[ωB97M-V/SMD//B3LYP-D4] intermediate in the aqueous cleavage of the Si-Si bond of SiH2-SiH2 in the ring SiH2(SiH2)3 (a cluster model of amorphous silicon) by OH⁻, 3 further explicit waters, etchant at 1 mol/L, direct path with no adduct; at this point: with the bond broken and a new group on the center: intrinsic atomic orbital (IAO) charge on the Si center = 0.85 e, q_IAO(leaving Si) = -0.37 e, Wiberg bond index of the newly formed Si–O bond = 0.74